1. chalcopyrite CuInS2, Ti-on-Cu substitution, 25% Ti-doped: B3LYP (remark: doubtful: the cell isn't fully relaxed) calculated widest gap near the Fermi level 0.327 eV, calculated gap between filled and empty levels 0.000 eV, net spin moment of the cell 2 μB, largest spin moment on one atom 1.519 μB [lab value: undoped CuInS2 (chalcopyrite, I-42d): band gap 1.5 eV (298 K)]
2. In2Al2PSb2As [Cmm2, no. 35]: hybrid DFT (HSE06) energy of formation -0.33 eV per atom
3. Cd2Hg5Te7 [I-4m2, no. 119], neutral Cd vacancy, periodic cell with 28 atoms: DFT (LDA) (remark: doubtful: the moment doesn't fit the electron count, so bands are partly filled on this k-mesh) net spin moment of the cell 0.575 μB, largest spin moment on one atom 0.114 μB
4. MnCr2GeS6 [R3, no. 146], neutral interstitial H atom, 30-atom supercell, referenced to the pure elements: r2SCAN+rVV10 defect formation energy 0.39 eV